We ran PET-MAD-S 1.6 (machine-learned potential) on AuPd2RhMg4 (space group R-3m) and found that its frequency of the lowest Γ-point optical mode (negative values denote imaginary frequencies) is 75.22 cm⁻¹. When TaSiC2 (space group Pmn21) is calculated with DFT-PBEsol, the intrinsic resistivity at 300 K is 68.9 micro-ohm cm.